Within r²SCAN, an O atom (bonded to 2 Ga and 1 Zn; 3.18 Å from the defect) at an O vacancy holding two H (charge +2; as one H on metal and a hydroxyl; the missing O was bonded to 2 Ga and 1 Zn; nearest metals Ga at 1.8 Å, Zn at 2.2 Å, Ga at 2.9 Å, Zn at 3.1 Å and Ga at 3.2 Å) in a-Ga-Zn-O (cation ratio Ga:Zn = 1:1) (remark: not checked against measurements; a learned potential made the glass; without the cell's charged background, about 0.2 eV higher per unit of positive charge; with the core hole its sign may differ) is found to have an initial-state O 1s core-level binding energy shift relative to the O average in the defect-free film of 0.41 eV and an initial-state chemical shift of the O 1s XPS binding energy from the same atom's defect-free value of 0.25 eV.
Within r²SCAN, an O atom (bonded to 1 Ga and 3 Zn; 3.57 Å from the defect) at an O vacancy holding two H (charge +2; as one H on metal and a hydroxyl; the missing O was bonded to 1 Ga and 3 Zn; nearest metals Ga at 1.6 Å, Zn at 2.1 Å, Zn at 2.1 Å, Zn at 2.6 Å and In at 3.4 Å) in amorphous oxide with a metal composition of In:Ga:Zn = 1:3:6 (remark: not checked against measurements; a learned potential made the glass; without the cell's charged background, about 0.2 eV higher per unit of positive charge; with the core hole its sign may differ) is found to have an initial-state O 1s core-level binding energy shift relative to the O average in the defect-free film of 0.34 eV and an initial-state chemical shift of the O 1s XPS binding energy from the same atom's defect-free value of 0.04 eV.
Within r²SCAN, an O atom (neighbours Zn at 1.95 Å (which has 4 O), Zn at 1.97 Å (4 O), Zn at 2.00 Å (4 O), Zn at 2.14 Å (4 O)) in a-Ga-Zn-O (cation ratio Ga:Zn = 1:5) (quenched structure 5, no defects) (remark: not checked against measurements; a learned potential made the glass) is found to have an initial-state O 1s core-level binding energy shift relative to the O average in the defect-free film of 0.03 eV.
Within r²SCAN, an O atom (bonded to 2 Ga and 1 Zn; to 1 In, 2 Ga and 1 Zn without the defect; 3.20 Å from the defect) at an O vacancy with one H 2.6 Å away (charge -1; as H on metal; the missing O was bonded to 2 In and 1 Zn; the metals nearest to the vacant site are In at 1.5 Å, In at 1.9 Å, Zn at 3.3 Å, Zn at 3.4 Å and Zn at 3.5 Å) in InGaZnO$_4$ in a low-density amorphous state at 5.53 g/cm³ (remark: not checked against measurements; a learned potential made the glass; the structure isn't a minimum in HSE06; metals trap two of the electrons, and in HSE06 such forms are almost never as stable as charge +1; without the cell's charged background, about 0.2 eV higher per unit of positive charge; with the core hole its sign may differ) is found to have an initial-state O 1s core-level binding energy shift relative to the O average in the defect-free film of 0.17 eV and an initial-state chemical shift of the O 1s XPS binding energy from the same atom's defect-free value of 0.23 eV.
An O atom (bonded to 4 In; 3.50 Å from the defect) at interstitial H (charge -1; as H on metal; nearest metals Ga at 1.6 Å, In at 2.0 Å, In at 3.1 Å, In at 3.3 Å and In at 3.4 Å) in amorphous oxide with a metal composition of In:Ga:Zn = 4:1:1 was studied in r²SCAN (remark: not checked against measurements; a learned potential made the glass; usually not the lowest form at this charge; includes a lasting rearrangement of the glass; without the cell's charged background, about 0.2 eV higher per unit of positive charge; with the core hole its sign may differ), where its initial-state O 1s core-level binding energy shift relative to the O average in the defect-free film equals -0.14 eV and its initial-state chemical shift of the O 1s XPS binding energy from the same atom's defect-free value equals 0.04 eV.
Within r²SCAN, an O atom (bonded to 3 Ga; 3.13 Å from the defect) at an O vacancy with one H 2.5 Å away (charge -1; as H on metal; the missing O was bonded to 3 Ga; the metals nearest to the vacant site are Ga at 1.1 Å, Ga at 1.6 Å, Ga at 2.5 Å, Ga at 3.1 Å and Ga at 3.4 Å) in Ga$_2$O$_3$ (amorphous) (remark: not checked against measurements; a learned potential made the glass; metals trap two of the electrons; without the cell's charged background, about 0.2 eV higher per unit of positive charge; with the core hole its sign may differ) is found to have an initial-state O 1s core-level binding energy shift relative to the O average in the defect-free film of 0.65 eV and an initial-state chemical shift of the O 1s XPS binding energy from the same atom's defect-free value of -0.09 eV.
Within r²SCAN, an O atom (bonded to 1 In and 2 Ga; 2.67 Å from the defect) at an O vacancy holding one H (charge -1; as H on metal; the missing O was bonded to 3 Ga; nearest metals Ga at 1.6 Å, Ga at 2.1 Å, Ga at 2.9 Å, In at 3.1 Å and In at 3.4 Å) in a-In-Ga-O (cation ratio In:Ga = 1:2) (remark: not checked against measurements; a learned potential made the glass; metals trap two of the electrons, and in HSE06 such forms are almost never as stable as charge +1; includes a lasting rearrangement of the glass; without the cell's charged background, about 0.2 eV higher per unit of positive charge; with the core hole its sign may differ) is found to have an initial-state O 1s core-level binding energy shift relative to the O average in the defect-free film of -0.27 eV and an initial-state chemical shift of the O 1s XPS binding energy from the same atom's defect-free value of -0.23 eV.
Within r²SCAN, an O atom (bonded to 3 Ga; 3.58 Å from the defect) at interstitial H (charge +1; as a hydroxyl; nearest metals Ga at 2.5 Å, Ga at 2.6 Å, Ga at 3.1 Å, Ga at 3.4 Å and Ga at 3.5 Å) in amorphous Ga-Zn oxide (Ga:Zn = 5:1) (remark: not checked against measurements; a learned potential made the glass; without the cell's charged background, about 0.2 eV higher per unit of positive charge; with the core hole its sign may differ) is found to have an initial-state O 1s core-level binding energy shift relative to the O average in the defect-free film of -0.33 eV and an initial-state chemical shift of the O 1s XPS binding energy from the same atom's defect-free value of 0.21 eV.
An O atom (bonded to 1 In and 3 Zn; 3.16 Å from the defect) at interstitial H (charge -1; as a hydroxyl; nearest metals Zn at 2.6 Å, In at 2.7 Å, Ga at 2.8 Å, Zn at 2.8 Å and In at 2.8 Å) in amorphous oxide with a metal composition of In:Ga:Zn = 5:1:6 was studied in r²SCAN (remark: not checked against measurements; a learned potential made the glass; it may ionize in a larger cell; metals trap two of the electrons, and in HSE06 such forms are almost never as stable as charge +1; without the cell's charged background, about 0.2 eV higher per unit of positive charge; with the core hole its sign may differ), where its initial-state O 1s core-level binding energy shift relative to the O average in the defect-free film equals 0.28 eV and its initial-state chemical shift of the O 1s XPS binding energy from the same atom's defect-free value equals 0.08 eV.
Within r²SCAN, an O atom (bonded to 1 In and 2 Ga; 3.58 Å from the defect) at interstitial H (charge -1; as H on metal; nearest metals Ga at 1.6 Å, Ga at 2.3 Å, Ga at 2.5 Å, Ga at 2.7 Å and Ga at 3.0 Å) in amorphous oxide with a metal composition of In:Ga:Zn = 2:3:1 (remark: not checked against measurements; a learned potential made the glass; usually not the lowest form at this charge; without the cell's charged background, about 0.2 eV higher per unit of positive charge; with the core hole its sign may differ) is found to have an initial-state O 1s core-level binding energy shift relative to the O average in the defect-free film of -0.09 eV and an initial-state chemical shift of the O 1s XPS binding energy from the same atom's defect-free value of -0.04 eV.
An O atom (bonded to 1 In and 3 Zn; 3.20 Å from the defect) at an O vacancy holding two H (charge 0; as two H on metals; the missing O was bonded to 2 In and 2 Zn; nearest metals Zn at 1.9 Å, In at 2.2 Å, In at 2.5 Å, Zn at 2.7 Å and Zn at 3.6 Å) in a-In-Zn-O (cation ratio In:Zn = 1:5) was studied in r²SCAN (remark: not checked against measurements; a learned potential made the glass; with the core hole its sign may differ), where its initial-state O 1s core-level binding energy shift relative to the O average in the defect-free film equals 0.35 eV and its initial-state chemical shift of the O 1s XPS binding energy from the same atom's defect-free value equals 0.24 eV.
Within r²SCAN, an O atom (bonded to 2 Ga and 1 Zn; 3.85 Å from the defect) (the higher in shift of 2 such) at interstitial H (charge +1; as a hydroxyl; nearest metals Zn at 2.4 Å, Zn at 2.5 Å, Ga at 2.6 Å, Zn at 2.7 Å and Ga at 3.0 Å) in a-Ga-Zn-O (cation ratio Ga:Zn = 2:1) (remark: not checked against measurements; a learned potential made the glass; includes a lasting rearrangement of the glass; without the cell's charged background, about 0.2 eV higher per unit of positive charge; with the core hole its sign may differ) is found to have an initial-state O 1s core-level binding energy shift relative to the O average in the defect-free film of -0.03 eV and an initial-state chemical shift of the O 1s XPS binding energy from the same atom's defect-free value of 0.14 eV.
An O atom (bonded to 2 In and 2 Zn; 2.97 Å from the defect) at interstitial H (charge +1; as a hydroxyl; nearest metals In at 2.5 Å, In at 2.6 Å, Zn at 2.6 Å, In at 2.7 Å and Zn at 2.7 Å) in amorphous oxide with a metal composition of In:Ga:Zn = 5:1:3 was studied in r²SCAN (remark: not checked against measurements; a learned potential made the glass; without the cell's charged background, about 0.2 eV higher per unit of positive charge; with the core hole its sign may differ), where its initial-state O 1s core-level binding energy shift relative to the O average in the defect-free film equals -0.12 eV and its initial-state chemical shift of the O 1s XPS binding energy from the same atom's defect-free value equals -0.03 eV.
An O atom (bonded to 1 In, 1 Ga and 2 Zn; 3.01 Å from the defect) at an O vacancy with one H 4.8 Å away (charge -1; as H on metal; the missing O was bonded to 1 In and 2 Zn; the metals nearest to the vacant site are In at 1.4 Å, Zn at 2.0 Å, Zn at 2.5 Å, Zn at 3.1 Å and Zn at 3.3 Å) in amorphous oxide with a metal composition of In:Ga:Zn = 1:1:2 was studied in r²SCAN (remark: not checked against measurements; a learned potential made the glass; metals trap two of the electrons, and in HSE06 such forms are almost never as stable as charge +1; without the cell's charged background, about 0.2 eV higher per unit of positive charge; with the core hole its sign may differ), where its initial-state O 1s core-level binding energy shift relative to the O average in the defect-free film equals 0.46 eV and its initial-state chemical shift of the O 1s XPS binding energy from the same atom's defect-free value equals 0.21 eV.
An O atom (bonded to 3 In and 1 Zn; 3.03 Å from the defect) at an O vacancy holding one H (charge +1; as H on metal; the missing O was bonded to 2 In and 2 Zn; nearest metals Zn at 1.9 Å, In at 2.2 Å, In at 2.3 Å, Zn at 2.7 Å and In at 3.8 Å) in a-In-Zn-O (cation ratio In:Zn = 5:1) was studied in r²SCAN (remark: not checked against measurements; a learned potential made the glass; without the cell's charged background, about 0.2 eV higher per unit of positive charge; with the core hole its sign may differ), where its initial-state O 1s core-level binding energy shift relative to the O average in the defect-free film equals 0.11 eV and its initial-state chemical shift of the O 1s XPS binding energy from the same atom's defect-free value equals -0.04 eV.
Within r²SCAN, an O atom (bonded to 2 Ga; to 1 In and 2 Ga without the defect; 1.42 Å from the defect) at an O vacancy (charge +2; the missing O was bonded to 3 Ga; nearest metals Ga at 1.9 Å, Ga at 2.2 Å, Ga at 2.8 Å, Ga at 3.0 Å and Ga at 3.3 Å) in a-In-Ga-O (cation ratio In:Ga = 1:5) (remark: not checked against measurements; a learned potential made the glass; includes a lasting rearrangement of the glass; without the cell's charged background, about 0.2 eV higher per unit of positive charge; with the core hole its sign may differ) is found to have an initial-state O 1s core-level binding energy shift relative to the O average in the defect-free film of -0.73 eV and an initial-state chemical shift of the O 1s XPS binding energy from the same atom's defect-free value of -0.22 eV.
An O atom (bonded to 1 In and 3 Zn; 2.93 Å from the defect) at an O vacancy (charge 0; the missing O was bonded to 1 In, 1 Ga and 1 Zn; nearest metals Zn at 2.1 Å, In at 2.3 Å, Ga at 2.5 Å, Ga at 2.6 Å and Zn at 3.2 Å) in amorphous oxide with a metal composition of In:Ga:Zn = 3:2:1 was studied in r²SCAN (remark: not checked against measurements; a learned potential made the glass; with the core hole its sign may differ), where its initial-state O 1s core-level binding energy shift relative to the O average in the defect-free film equals 0.29 eV and its initial-state chemical shift of the O 1s XPS binding energy from the same atom's defect-free value equals -0.02 eV.
Within r²SCAN, an O atom (bonded to 1 In, 1 Ga and 1 Zn; to 2 In, 1 Ga and 1 Zn without the defect; 2.62 Å from the defect) at an O vacancy with one H 3.7 Å away (charge -1; as H on metal; the missing O was bonded to 1 In, 1 Ga and 1 Zn; the metals nearest to the vacant site are In at 2.2 Å, In at 2.6 Å, Ga at 3.3 Å, Zn at 3.6 Å and Ga at 3.8 Å) in amorphous oxide with a metal composition of In:Ga:Zn = 2:1:1 (remark: not checked against measurements; a learned potential made the glass; it may ionize in a larger cell; metals trap two of the electrons, and in HSE06 such forms are almost never as stable as charge +1; includes a lasting rearrangement of the glass; without the cell's charged background, about 0.2 eV higher per unit of positive charge; with the core hole its sign may differ) is found to have an initial-state O 1s core-level binding energy shift relative to the O average in the defect-free film of -0.46 eV and an initial-state chemical shift of the O 1s XPS binding energy from the same atom's defect-free value of 0.00 eV.
An O atom (bonded to 3 In; 3.43 Å from the defect) at an O vacancy with one H 4.1 Å away (charge -1; as H on metal; the missing O was bonded to 1 In and 2 Ga; the metals nearest to the vacant site are In at 1.6 Å, In at 1.6 Å, In at 2.9 Å, In at 3.2 Å and Ga at 3.5 Å) in a-In-Ga-O (cation ratio In:Ga = 2:1) was studied in r²SCAN (remark: not checked against measurements; a learned potential made the glass; metals trap two of the electrons, and in HSE06 such forms are almost never as stable as charge +1; without the cell's charged background, about 0.2 eV higher per unit of positive charge; with the core hole its sign may differ), where its initial-state O 1s core-level binding energy shift relative to the O average in the defect-free film equals -0.63 eV and its initial-state chemical shift of the O 1s XPS binding energy from the same atom's defect-free value equals -0.05 eV.
Within r²SCAN, an O atom (bonded to 4 Zn; 3.41 Å from the defect) at interstitial H (charge +1; as a hydroxyl; nearest metals Zn at 2.3 Å, Zn at 2.3 Å, Zn at 2.6 Å, Zn at 2.9 Å and In at 3.0 Å) in amorphous In-Zn oxide (In:Zn = 1:1) (remark: not checked against measurements; a learned potential made the glass; without the cell's charged background, about 0.2 eV higher per unit of positive charge; with the core hole its sign may differ) is found to have an initial-state O 1s core-level binding energy shift relative to the O average in the defect-free film of 0.40 eV and an initial-state chemical shift of the O 1s XPS binding energy from the same atom's defect-free value of 0.34 eV.
Within r²SCAN, an O atom (of a hydroxyl; neighbours In at 2.17 Å (which has 6 O), In at 2.23 Å (5 O); H at 0.986 Å; 0.99 Å from the defect) at interstitial H (charge -1; as a hydroxyl; nearest metals In at 2.7 Å, In at 2.7 Å, In at 2.7 Å, In at 2.8 Å and Ga at 3.1 Å) in amorphous In-Ga-Zn oxide (In:Ga:Zn = 3:1:1) (remark: not checked against measurements; a learned potential made the glass; metals trap two of the electrons, and in HSE06 such forms are almost never as stable as charge +1; includes a lasting rearrangement of the glass; without the cell's charged background, about 0.2 eV higher per unit of positive charge; with the core hole its sign may differ) is found to have an initial-state O 1s core-level binding energy shift relative to the O average in the defect-free film of 0.24 eV and an initial-state chemical shift of the O 1s XPS binding energy from the same atom's defect-free value of 0.99 eV.
An O atom (bonded to 1 In and 2 Ga; 2.88 Å from the defect) at an O vacancy holding two H (charge +2; as one H on metal and a hydroxyl; the missing O was bonded to 2 Ga and 1 Zn; nearest metals Ga at 1.7 Å, Zn at 2.1 Å, Ga at 2.9 Å, Ga at 3.1 Å and Zn at 3.3 Å) in amorphous oxide with a metal composition of In:Ga:Zn = 1:2:1 was studied in r²SCAN (remark: not checked against measurements; a learned potential made the glass; includes a lasting rearrangement of the glass; without the cell's charged background, about 0.2 eV higher per unit of positive charge; with the core hole its sign may differ), where its initial-state O 1s core-level binding energy shift relative to the O average in the defect-free film equals 0.03 eV and its initial-state chemical shift of the O 1s XPS binding energy from the same atom's defect-free value equals 0.05 eV.
Within r²SCAN, an O atom (bonded to 3 In and 1 Ga; 2.71 Å from the defect) at an O vacancy holding two H (charge +2; as one H on metal and a hydroxyl; the missing O was bonded to 4 In; nearest metals In at 2.2 Å, In at 2.2 Å, In at 2.2 Å, In at 2.7 Å and In at 3.8 Å) in a-In-Ga-O (cation ratio In:Ga = 3:1) (remark: not checked against measurements; a learned potential made the glass; without the cell's charged background, about 0.2 eV higher per unit of positive charge; with the core hole its sign may differ) is found to have an initial-state O 1s core-level binding energy shift relative to the O average in the defect-free film of 0.64 eV and an initial-state chemical shift of the O 1s XPS binding energy from the same atom's defect-free value of 0.31 eV.
Within r²SCAN, an O atom (bonded to 1 In, 1 Ga and 1 Zn; 2.60 Å from the defect) at an O vacancy (charge +2; the missing O was bonded to 1 In and 3 Zn; nearest metals Zn at 1.8 Å, Zn at 2.0 Å, Zn at 2.2 Å, In at 2.4 Å and Ga at 3.5 Å) in amorphous oxide with a metal composition of In:Ga:Zn = 1:1:4 (remark: not checked against measurements; a learned potential made the glass; without the cell's charged background, about 0.2 eV higher per unit of positive charge; with the core hole its sign may differ) is found to have an initial-state O 1s core-level binding energy shift relative to the O average in the defect-free film of -0.13 eV and an initial-state chemical shift of the O 1s XPS binding energy from the same atom's defect-free value of 0.33 eV.